DFT results

Formula  Case  Method  Remark  Result
4H-carborundum  Be-on-C substitution (BeC), 4H polytype, Be displaced from the quasi-cubic C site into a vacancy-interstitial-like configuration, q = +4  DFT-PBEsol  from a small supercell, whose images affect the defect strongly  d(Be–Si) for the 6th closest Si atom among the neighbours of Be and of its initial site 2.40 Å; Be–Si bond-stretching force constant (6th closest Si atom among the neighbours of Be and of its original site) 2.7 eV/Å²; d(Be–Si) for the 7th closest Si atom among the neighbours of Be and of its initial site 4.00 Å; Be–Si bond-stretching force constant (7th closest Si atom among the neighbours of Be and of its original site) 1.0 eV/Å²
elemental silicon (Si)  substitutional Be impurity (BeSi), q = -2  DFT-HSE06  -  d(Be–Si) for the 4 closest Si atoms 2.20 Å; k_stretch(Be–Si) for the 4 nearest Si atoms 5.9 eV/Å²